DFT results

[DFT-r2SCAN] Ga₂NiDy (space group Cmcm), (112)-oriented surface, no spin: work function Φ = 3.95 eV